PBEsol on HSE06 geometries gives the Cr(Ga) defect in indium gallium zinc oxide in No. 10 (Ga and Zn ordered in rows, charge +1, spin 1, about Cs symmetry, nucleus: Ga with 4 O at 1.87 to 1.88 Å, 3.18 Å from the atom with the most spin) (remark: the isotropic part lacks core polarization) an isotropic hf interaction constant a of ⁶⁹Ga of 42.3 MHz and an anisotropic part (A∥ − a_iso)/2 of the ⁶⁹Ga hyperfine interaction of 1.40 MHz. DD-PBE0 on HSE06 geometries gives the B(Ga) defect in wurtzite gallium mononitride (charge +1, spin 1/2, about C3v symmetry, nucleus: Ga with 4 N at 1.93 to 2.05 Å, 5.2 Å from the atom with the most spin, mean of 3 alike) (remark: the isotropic part lacks core polarization) an isotropic hf interaction constant a of ⁶⁹Ga of -8.09 MHz and an anisotropic part (A∥ − a_iso)/2 of the ⁶⁹Ga hyperfine interaction of 1.10 MHz. DD-PBE0 on HSE06 geometries gives Na on Ga's site in β-Ga2O3 in C2/m (charge -1, spin 1/2, on the Ga site with 6 O at a mean 2.00 Å, about C1 symmetry, nucleus: Ga with 6 O at 1.94 to 2.07 Å, 4.45 Å from the atom with the most spin) (remark: the isotropic part lacks core polarization) an isotropic hf interaction constant a of ⁶⁹Ga of -5.71 MHz and an anisotropic part (A∥ − a_iso)/2 of the ⁶⁹Ga hyperfine interaction of 0.74 MHz. r²SCAN on HSE06 geometries predicts that a vacancy of Ga next to a vacancy of P in zinc-blende GaP in F-43m (charge +2, spin 1, about Cs symmetry, nucleus: Ga with 4 P at 2.35 to 2.37 Å, 2.35 Å from the atom with the most spin) (remark: the isotropic part lacks core polarization; in a test radical the isotropic part was over 25% off the all-electron value) has an isotropic hf interaction constant a of ⁶⁹Ga of -22.7 MHz and an anisotropic part (A∥ − a_iso)/2 of the ⁶⁹Ga hyperfine interaction of 0.94 MHz. r²SCAN on HSE06 geometries gives the V(As) defect in zinc-blende gallium monoarsenide (charge 0, spin 1/2, about Cs symmetry, nucleus: Ga with 3 As at 2.50 to 2.63 Å and 1 Ga at 2.90 Å, 3.59 Å from the atom with the most spin, mean of 2 alike) (remark: this charge is never the stable one; the isotropic part lacks core polarization; in a test radical the isotropic part was over 25% off the all-electron value) an isotropic hf interaction constant a of ⁶⁹Ga of 256 MHz and an anisotropic part (A∥ − a_iso)/2 of the ⁶⁹Ga hyperfine interaction of 9.85 MHz.